Calculated properties

We ran HSE06 on an N vacancy near the interface of pseudomorphic Al0.25Ga0.75N on GaN(0001) (6.0 Å into the Al0.25Ga0.75N from interface 1, the Ga face, (0001), of GaN against Al0.25Ga0.75N, at a site bonded to 1 Al + 3 Ga) (remark: one site in one model; a metastable level; this method missed its lab check) and found that its thermodynamic charge-state transition energy (+3/+2) from the valence band top of GaN is 0.74 eV, its thermodynamic transition level (+3/+2), energy below the conduction band edge of GaN is 2.48 eV, its thermodynamic charge-state transition energy (+3/+2) from the valence band top of Al0.25Ga0.75N is 0.89 eV, its thermodynamic transition level (+3/+2), energy below the conduction band edge of Al0.25Ga0.75N is 2.82 eV, its thermodynamic charge-state transition energy (+2/+1) from the valence band top of GaN is 0.51 eV and its thermodynamic transition level (+2/+1), energy below the conduction band edge of GaN is 2.70 eV.
When an N dangling bond with three Ga back bonds close to the interface of Al2O3 on (0001) GaN (1.3 Å into the GaN from interface 2, the N face, (000-1), of GaN against Al2O3) is calculated with TASK (remark: one site in one model; the same calculation in HSE06 failed its lab check on Si and SiC), the thermodynamic charge-state transition energy (0/-1) from the valence band top of GaN is 0.79 eV.
We ran HISS on interstitial H near the interface of Si3N4 on the polar faces of GaN (2.5 Å into the amorphous Si3N4 from interface 2, the N face, (000-1), of GaN against Si3N4, bonded to 1 N at charge +1, bonded to 1 Si at charge -1) (remark: one site in one model; its depth differs with its charge; the same calculation in HSE06 missed its lab check) and found that its thermodynamic charge-state transition energy (+1/-1) from the valence band top of GaN is 3.73 eV.
We ran r2SCAN on near-interface V_O, SiO2 on the polar faces of GaN (1.8 Å into the amorphous SiO2 from interface 2, the N face, (000-1), of GaN against SiO2, at a site bonded to 1 Ga + 1 Si) (remark: one site in one model; the defect moves or rebonds away from this site; not converged with the cell's size; the same calculation in HSE06 missed its lab check) and found that its thermodynamic charge-state transition energy (+2/0) from the valence band top of GaN is 1.46 eV.